First-principles data

r²SCAN run on potassium orthogermanate (K4GeO4) (P2_1/c) finished: convex hull distance ΔE_hull = 0.0 meV atom⁻¹, cohesive energy = 3.89 eV atom⁻¹, D_calc = 2.93 g/cm³
r2SCAN+U shifted to the HSE06 gap run on RuMnLi2O6 (C2) finished: refractive index at 589 nm for light polarized almost perpendicular to the bc plane = 1.99, refractive index along the b axis at 589 nm = 2.95, refractive index n for 589 nm light polarised at 6° to the c axis = 2.66